{"compound": "BaNiGa2", "space_group": "R-3m", "method": "WC", "N(E) within ~0.2 eV of EF [states/eV per atom]": 0.741, "average vF [10⁵ m/s]": 4.400}
{"compound": "La3Cu4P4O2", "space_group": "I4/mmm", "system": "neutral Cu on the P site (Cu_P) (4-fold site), 26-atom supercell", "method": "N12", "N(E) within ~0.4 eV of EF [states/eV per atom]": 0.188}
{"compound": "Cu2TeCl6", "space_group": "R-3", "system": "isolated sheet, 1-layer-thick film", "method": "DFT-LDA", "E_vac − E_VBM [eV]": 6.26}
{"compound": "Y2Sc2CSn2", "space_group": "I4/mmm", "method": "GGA-PBEsol", "formation enthalpy [eV/atom]": -0.90}
{"compound": "BaSr2O3", "space_group": "Immm", "method": "GGA-PBEsol", "G_Hill [GPa]": 49.33, "Young's modulus (Voigt–Reuss–Hill average) [GPa]": 124.4, "VRH Poisson's ratio": 0.261, "longitudinal sound speed in the polycrystalline material [km/s]": 5.258, "vt (polycrystal) [km/s]": 2.991}
{"compound": "Zr4Ni8AlGaSb2", "space_group": "C2/m", "method": "optPBE-vdW", "remark": "doubtful: it includes the strain energy of another functional's geometry", "E_mix (ref. Zr2Ni4GaSb and Zr2Ni4AlSb, both P-3m1) [meV per atom]": -0.311}
{"compound": "Co4Sb4Te3S", "space_group": "P1", "method": "HSE", "theoretical electronic band gap [eV]": 0.00}
{"compound": "Mg2RuPt9", "space_group": "P4/mmm", "method": "DFT-LDA", "N(E) within ~0.4 eV of EF [states/eV per atom]": 0.983}
{"compound": "Ru2RhCo2Al5", "space_group": "P1", "method": "GGA-PBEsol", "N(E) within ~0.4 eV of EF [states/eV per atom]": 0.516}
{"compound": "BaSr3S4", "space_group": "P4/mmm", "method": "PBEsol+D3(BJ)", "direction-averaged hole mass mh (harmonic mean) [m_e]": 0.500}
{"compound": "PtGaAl4", "space_group": "Fddd", "method": "GGA-PBEsol", "remark": "doubtful", "N(E) within ~0.4 eV of EF [states/eV per atom]": 0.250}
{"compound": "Pd5Te", "space_group": "C2/m", "method": "vdW-DF3-opt2", "cell volume per atom [Å3/atom]": 16.1}
{"compound": "Ba2CdBi2", "space_group": "Cmc21", "method": "r2SCAN+rVV10", "cell volume per atom [Å3/atom]": 39.3}
{"compound": "(100) CaIrCoSi2 surface", "space_group": "I-4m2", "system": "7.9 Å slab", "method": "HSE", "theoretical electronic band gap [eV]": 0.00}
{"compound": "Ge3Te4", "system": "(001) thin film, around 12 angstroms thick, outermost tellurium swapped out for selenium", "method": "DFT-LDA", "work function [eV]": 5.31}
{"compound": "Hg6SeTe5", "space_group": "P2", "system": "neutral Te on the Hg site (Te_Hg) (site 2 of 4), 24-atom supercell", "method": "r²SCAN", "theoretical largest eigenvalue gap in the neighborhood of the Fermi level [eV]": 0.253, "theoretical E_LUMO − E_HOMO [eV]": 0.000}
{"compound": "Mg4Rh7As6", "space_group": "Im-3m", "method": "DFT-LDA", "N(E) within ~0.4 eV of EF [states/eV per atom]": 0.355}
{"compound": "HfGe3O8", "space_group": "P2", "method": "HSE", "median of the energy distribution of optical transitions [eV]": 12.05}
{"compound": "PbZnTe2", "space_group": "R3m", "system": "sheet, 3 layers", "method": "HSE06+D3", "theoretical smallest valence-to-conduction band gap at the same k-point [eV]": 1.522}
{"compound": "In7GaSe5S3", "system": "In-site Ge (Ge_In) (site 1 of 7) in a sheet, sublattice concentration 1/14", "method": "r²SCAN", "remark": "doubtful", "work function [eV]": 4.48}
{"compound": "ScTe", "space_group": "P63/mmc", "system": "Sc-site Pb (Pb_Sc), sublattice concentration 1/16", "method": "PET-MAD-S 1.6 (machine-learned potential)", "substitution energy E_sub [eV]": 2.57}
{"compound": "Cr2TeO6", "space_group": "P42/mnm", "method": "GGA-PBEsol", "remark": "doubtful: this method may have relaxed the cell to another structure than the given one", "net magnetic moment μ [μB per atom]": 0.46}
{"compound": "Ga2Al5GeSb8", "space_group": "C2", "system": "two solute atoms far from each other", "method": "r2SCAN+D3(BJ)-ATM", "theoretical largest eigenvalue gap in the neighborhood of the Fermi level [eV]": 0.225, "theoretical E_LUMO − E_HOMO [eV]": 0.000}
{"compound": "HfPd8Al2", "space_group": "Immm", "system": "(010) surface, 10.3 Å film", "method": "r2SCAN+SOC", "N(E) within ~0.2 eV of EF [states/eV per atom]": 0.308}
{"compound": "(010) TaCo2B4 surface", "space_group": "Immm", "system": "7.8 Å slab", "method": "BEEF-vdW", "N(E) within ~0.2 eV of EF [states/eV per atom]": 0.478}
{"compound": "Hf4Ni3Cu", "space_group": "Pm", "method": "r²SCAN", "N(E) within ~0.4 eV of EF [states/eV per atom]": 0.631}
{"compound": "NiPd5C2", "space_group": "C2", "method": "HSE", "cell volume per atom [Å3/atom]": 12.5}
{"compound": "(11-20) Mg4ZnSe5 surface", "space_group": "R3m", "system": "6.2 Å slab", "method": "HLE17", "E_vac − E_VBM [eV]": 7.10}
{"compound": "(11-20) In2TeSe surface", "space_group": "R-3m", "system": "4.2 Å slab", "method": "GAM", "work function [eV]": 4.73}
{"compound": "(100) Cu2AlTeSe2 surface", "space_group": "Cmc21", "system": "17.7 Å slab", "method": "MVS", "theoretical electronic band gap [eV]": 0.00}
{"compound": "CaSi3", "space_group": "I4/mmm", "method": "HSE", "N(E) within ~0.4 eV of EF [states/eV per atom]": 0.285}
{"compound": "C40 TaSi2", "space_group": "P6422", "system": "Ta-site Re (Re_Ta), sublattice concentration 1/18", "method": "SG4", "remark": "doubtful: it includes the strain energy of another functional's geometry", "substitution energy E_sub [eV]": 0.80}